Calculated properties

Compound & System & Functional & Remark & Segregation energy, E_seg = E(segregated) − E(most stable site in bulk Cu) [eV] \\
\hline
fcc Cu Σ27 (1 -4 1)/(-11 -4 5) asymmetric grain boundary (θ = 35.4°) with interstitial C & site ranked 2 of 65 by stability with a machine-learned interatomic potential (1 = most stable), 1.23 solute atoms/nm² & RPBE & not checked against measurements & -0.69 \\